DFT results

When a neutral S-on-W antisite in WTaS2Se2 (P-6m2) (24-atom cell, from the pure elements) is calculated with MACE-MPA-0 (machine-learned potential) (remark: doubtful: it includes the strain energy of another functional's geometry), the formation energy E_f is 4.4 eV. When a (0001)-oriented surface of alpha-quartz-type beryllium difluoride (film thickness 12.2 Å) is calculated with PBEsol, the ionization energy is 9.6 eV. We ran r2SCAN on rhombohedral InAlGa₂O₆ (R3, no. 146) and found that its reciprocal of the direction-averaged inverse hole effective mass is 1.640 m₀ and its ΔE_mix vs. R32 GaAlO₃ and R32 GaInO₃ is 5.113 meV per atom. When the (010) surface of Ge2BiSbTe5 (Cm) (12.3 Å film) is calculated with PBE, the theoretical band-gap energy is 0.7 eV. When a (112̄0)-oriented surface of rhombohedral AgAu (R3̄m, no. 166) (film thickness 4.4 Å) is calculated with SevenNet-0 (machine-learned potential), the surface energy per unit area is 0.9 J m-2. We ran PBE on a (110)-oriented surface of orthorhombic Pd₂CoFe (Pmmm, no. 47) (film thickness 8.7 Å) and found that its magnetic moment per atom is 1.4 μB/atom. We ran PBE+D3(BJ) on a neutral vacant Cu site (site 2 of 4) in trigonal Cu₂AuI₃ (P3m1, no. 156) (36 atoms per supercell) (remark: doubtful) and found that its total magnetization of the cell is 0.281 μB and its maximum site-projected spin moment is 0.048 μB. When triclinic BiSb₃Se₂Te₄ (P1, no. 1) is calculated with PBE+D3(BJ), the cell parameter a is 4.220 Å, the cell length b is 7.295 Å and the unit-cell edge length c is 10.13 Å. When a (101̄0)-oriented surface of wurtzite magnesium monoxide (P6₃mc, no. 186) (film thickness 8.6 Å) is calculated with r2SCAN, the electron affinity is 2.2 eV. Measurements on MgO (Fm-3m) find an electron affinity of 0.85 eV. We ran PBE on Mn incorporated on the Zn sublattice in orthorhombic Zn₂MgO₃ (Imm2, no. 44) (1 in every 10 substituted) and found that its total magnetization of the cell is 5.001 μB and its maximum site-projected spin moment is 4.320 μB. When Ag incorporated on the Ge sublattice in rhombohedral GST-124 (R3m, no. 160) (1 in every 4 substituted) is calculated with SCAN (remark: doubtful: it includes the strain energy of another functional's geometry), the substitution energy is 0.2 eV. We ran PW91 on a (110)-oriented surface of tetragonal NbTaC₂ (P4/mmm, no. 123) (film thickness 8.9 Å) (remark: doubtful) and found that its mean density of states in a window of roughly ±0.2 eV centred on E_F is 0.414 states/eV per atom. When orthorhombic MoGeO₄ (Cmmm, no. 65) is calculated with PBE (remark: not the ground state), the volume per atom is 11 A^3/atom. We ran PBE on a (110)-oriented surface of tetragonal Ni₂FeMn (P4/mmm, no. 123) (film thickness 3.7 Å) and found that its work function φ is 4.5 eV. When a (112̄0)-oriented surface of hexagonal zinc telluride (P6₃mc, no. 186) (film thickness 6.4 Å) is calculated with PBE, the ionization energy is 5.4 eV. In experiments on ZnTe (F-43m), the ionisation energy is 5.79 eV. When In2Al2GaAs5 (C2) is calculated with PBEsol, the mass density is 4.873 g/cm3, the mean nearest-neighbour distance is 2.491 Å, the cell parameter a is 13.01 Å, the cell length b is 5.838 Å, the unit-cell edge length c is 9.201 Å and the angle between the a and c axes of the conventional cell is 134.8 degrees.